With PBEsol, we obtain for Cr2FePd2 in Cmcm (remark: doubtful: the cell and its end members may not have kept one structure) a Cr$_3$Pd$_2$–Fe$_3$Pd$_2$ mixing energy (I4/mmm endmembers as reference) of 30.68 meV per atom.